## C₉₆H₅₄ model of a-C:H at 36 at% H, reaction C=C + HBr → C(Br)-CH of one molecule with one C=C bond, at one 1.37 Å bond picked for a low product, with the attacked C bonded to 1 H and 2 C, and the double bond's other C to 3 C at angles of 108° and 127° to the bond, in the product
r²SCAN+rVV10 results
remark: the glass is a bond-switching model
QTAIM charge of the attacked C center: -0.04 e
Bader charge of the other carbon atom of the double bond: -0.02 e
atoms-in-molecules (AIM) net charge of the molecule's bromine: -0.23 e
AIM charge on the hydrogen atom being transferred: 0.07 e